{"compound": "TaNbSe₅", "space_group": "Amm2", "method": "PBEsol", "energy of formation [eV/atom]": -0.4}
{"compound": "Sn₃S₂Se", "space_group": "C2/m", "system": "+2% axial strain in the [001] direction", "method": "HSE06@PBE", "calculated band gap [eV]": 0.6}
{"compound": "SiO2", "space_group": "Cmce", "system": "+1.5% uniaxial strain along [010]", "method": "PBEsol", "lattice constant a [Å]": 9.035, "lattice constant b [Å]": 10.36, "lattice constant c [Å]": 9.036, "density [g/cm³]": 1.888, "mean distance to the nearest neighbour [Å]": 1.612, "shortest distance from O to its first shell of neighbours [Å]": 1.610, "measured": "unstrained SiO2 (phase not stated): density 2.65 g/cm³ (crystalline)"}
{"compound": "Sc2InAlN4", "space_group": "P4/mmm", "system": "-1.5% uniaxial strain along [001]", "method": "PET-OMAD-S (machine-learned potential)", "volume [Å³/atom]": 11}
{"compound": "CsYCdSe₃", "space_group": "Cmcm", "system": "+2.4% shear deformation between [010] and [001]", "method": "MACE-MPA-0+D3(BJ) (machine-learned potential)", "energy relative to the unstrained cell [meV/atom]": 0.703, "shear stress [GPa]": 0.306}
{"compound": "KCuVN₂", "space_group": "P4̄m2", "system": "(001) in-plane biaxial strain of -1.5%, no out-of-plane cell relaxation", "method": "r2SCAN", "calculated band gap [eV]": 0.0}
{"compound": "Ge₃SiO₈", "space_group": "R3̄", "system": "(0001) in-plane biaxial strain of +2.4%, no out-of-plane cell relaxation", "method": "r2SCAN+D3(BJ)", "mean electron mass [m_e]": 0.20}
{"compound": "Cd2STe", "space_group": "P3m1", "method": "PET-MAD-S 1.6+D3(BJ) (machine-learned potential)", "remark": "without LO-TO splitting", "top optical phonon [cm-1]": 259}